Benchmark for ferroelectric LiNbO3

### Static dielectric constant
| source | value | notes |
|---|---|---|
| BLYP | 38.4 | calculated |
| r²SCAN+rVV10 | 34 | calculated |
| r²SCAN0 | 33.1 | calculated |
| revPBE | 34.7 | calculated |
| PBEsol | 38.55 | calculated |
| HSE06 | 34.8 | calculated |
| PBE0 | 34.3 | calculated |
| LDA | 39.16 | calculated |
| RPBE | 33.6 | calculated |
| r²SCAN | 34.32 | calculated |
| B3LYP | 36.7 | calculated |
| r²SCANh | 33.3 | calculated |
| PBE | 36.83 | calculated |
| HSE06+D3 | 33.6 | calculated |
| expt. | 28 | single crystal, along polar axis |

### Thermal expansion at 300 K
| source | value | notes |
|---|---|---|
| PET-OMAD-S (machine-learned potential) | 11.02 10⁻⁶/K | calculated |
| PBEsol | 11.97 10⁻⁶/K | calculated |
| r²SCAN+rVV10, quasi-harmonic to first order | 11.9 10⁻⁶/K | calculated |
| r²SCAN+rVV10 | 12.6 10⁻⁶/K | calculated |
| r²SCAN | 13.4 10⁻⁶/K | calculated |
| r²SCAN, quasi-harmonic to first order | 13 10⁻⁶/K | calculated |
| expt. | 10 10⁻⁶/K | 273 to 673 K, mean linear coefficient |
| expt. | 11.1 10⁻⁶/K | polycrystal, 293 K |

### Polarization
| source | value | notes |
|---|---|---|
| r²SCAN | 83.5 μC/cm² | calculated |
| expt. | 70 μC/cm² | spontaneous polarisation, single crystal, 298 K |